{"compound": "polar orthorhombic HfO2", "space_group": "Pca2_1", "system": "gold interstitial", "method": "HSE", "remark": "the guest may have taken a host atom's site; this charge state isn't settled", "nearest-neighbour Au–O distance, charge state -3 [Å]": 2.46}
{"compound": "TiC", "space_group": "Fm-3m", "system": "Ag migration by the vacancy mechanism, on C's site, paired with a vacancy of C", "method": "HSE06 on r2SCAN geometries", "remark": "not checked against measurements; a hybrid on so coarse a k-mesh is unreliable in a metal; activation energies built on it missed their lab check", "3D migration barrier [eV]": 3.16}
{"compound": "single gas-phase pair of neutral Sn and Bi atoms", "system": "pair energy minus the sum of the isolated-atom energies, lowest state found", "method": "scalar-relativistic LDA", "remark": "not checked against measurements; lacks spin-orbit coupling, which matters here", "interaction potential at an internuclear distance of 1.2 Å [eV]": 146.7, "interaction potential at an internuclear distance of 1.3 Å [eV]": 94.48, "interaction potential at an internuclear distance of 1.4 Å [eV]": 61.06, "interaction potential at an internuclear distance of 1.5 Å [eV]": 39.32, "interaction potential at an internuclear distance of 1.6 Å [eV]": 24.95, "interaction potential at an internuclear distance of 1.8 Å [eV]": 8.838}
{"compound": "4H-SiC(0001) surface with each outermost Si atom capped by a single H", "system": "reaction Si-H* + aniline → Si-NHPh* + H2, at a gas pressure of 10 Pa, in a 0.98 nm² simulation cell", "method": "transition-state theory on rev-vdW-DF2//r2SCAN+rVV10", "remark": "this method missed its lab check on sticking probabilities; on the hexagonally stacked one of this polytype's two terraces", "common logarithm of the net per-site reaction rate in s⁻¹ at 150 °C, competition from other reactions ignored": -19.6, "common logarithm of the net per-site reaction rate in s⁻¹ at 250 °C, competition from other reactions ignored": -16.1, "common logarithm of the net per-site reaction rate in s⁻¹ at 350 °C, competition from other reactions ignored": -13.6, "common logarithm of the net per-site reaction rate in s⁻¹ at 450 °C, competition from other reactions ignored": -11.8}
{"compound": "Si substituting for Zr at the 180° domain wall on (100) in ferroelectric orthorhombic (Pca2_1) ZrO2", "system": "defect of charge 0 at (0, 0, 0) in paraelectric parent coordinates, one per 51 Å² of wall, tetragonal pattern unreversed, polar layers unshifted, oxygen staying within its cation tetrahedron as the wall advances", "method": "PBEsol on r2SCAN+rVV10 geometries", "remark": "not checked against measurements; depends on the cell's width", "domain-wall propagation barrier in the absence of the defect, at equal wall area [eV]": 0.198}
{"compound": "P on the Ni site at the (110) twin boundary in MnP-type NiSi", "system": "solute coverage 2.94 atoms/nm²", "method": "PBEsol + Landauer transport", "remark": "the same calculation in r2SCAN missed its lab check on pure metals' clean boundaries; may not be converged", "increase in resistance-area product over the clean boundary [fΩ m²]": 1.07, "Sharvin-corrected specific resistance [fΩ m²]": 2.22, "average probability of electron reflection [%]": 57.7, "specific Landauer conductance (per unit area) [×10¹⁵ S/m²]": 0.2605}
{"compound": "AlN (wurtzite), Yb content 33.3% of cation sites", "system": "fully relaxed, single Al32Yb16N48 SQS", "method": "GGA-PBEsol", "remark": "the same calculation in HSE06 missed its lab check; 4f levels left out", "computed E_gap (counting any defect levels) [eV]": 2.9}
{"compound": "gas-phase ion-pair formation e⁻ + SnH3Et → SnH3⁻ + C2H5⁺ + e⁻", "method": "B2GP-PLYP-D3(BJ)//ωB97X-D3(BJ)", "remark": "not checked against measurements", "thermochemical threshold at 0 K [eV]": 8.99}